Calculated properties

| compound | case | method | remark | isotropic hyperfine coupling constant of ¹⁷⁷Hf [MHz] | ¹⁷⁷Hf dipolar HFC A_dip (A∥ = A_iso + 2A_dip) [MHz] |
|---|---|---|---|---|---|
| monoclinic hafnia | complex formed by H in an interstitial position and Y substituting for Hf, charge -1, spin 1/2, about C1 symmetry, nucleus: Hf with 7 O at 2.12 to 2.24 Å and 1 H at 2.33 Å, with the most spin | DD-PBE0 on HSE06 geometries | hardly checked against measurements for such a metal; this charge is never the stable one; the orbital term is left out, and may be large; the isotropic part lacks core polarization | -12.4 | 7.58 |